| Crystal | Case | Theory | Mean Bader charge of Ho [e] | Mean Bader charge of Hf [e] | Mean Bader charge of O [e] |
|---|---|---|---|---|---|
| Pca2₁ HfO2 with 6.25% Ho on cation sites, compensated by vacancies on 1.56% of O sites | zero stress, one Hf30Ho2O63 special quasirandom structure (SQS) | r²SCAN+rVV10 | 2.19 | 2.73 | -1.37 |